{"formula": "vacuum-separated Hf0.5Zr0.5O2 (110) slab containing 6 cation planes and constructed from the tetragonal structure (space group P42/nmc)", "case": "indexed on a 3.6 × 3.6 × 5.2 Å cell, Hf and Zr in alternate planes, with 2 HF taken up on each face per 26 Å² cell", "xc": "r²SCAN+rVV10", "remark": "not checked against measurements; it may have no barrier to the lower form; only metastable", "effective coordination number in cation layer 1 from the surface, averaged over both faces": 7.6, "effective coordination number in cation layer 2 from the surface, averaged over both faces": 6.3, "effective coordination number in cation layer 3 from the surface, averaged over both faces": 6.8}
{"formula": "free-standing (001) slab of antipolar orthorhombic (Pbca) HfO2 with 6 cation layers", "case": "indexed on a 10.0 × 5.2 × 5.0 Å cell, bare", "xc": "r²SCAN+rVV10", "remark": "not checked against measurements", "effective coordination number in cation layer 1 from the surface, averaged over both faces": 5.6, "effective coordination number in cation layer 2 from the surface, averaged over both faces": 6.7, "effective coordination number in cation layer 3 from the surface, averaged over both faces": 6.8}